First-principles data

Task: estimate the r2SCAN result for Si diffusion along the Σ11 (332)[1-10] symmetric tilt grain boundary in fcc Al (remark: this method missed its lab check).
Answer: migration energy of the Si–vacancy pair on Al sites along [1-10] 0.64 eV, migration energy of the Si–vacancy pair on Al sites along [11-3] 0.92 eV, E_m of the Si interstitial/interstitialcy along [1-10] 0.54 eV and E_m of the Si interstitial/interstitialcy along [11-3] 1.23 eV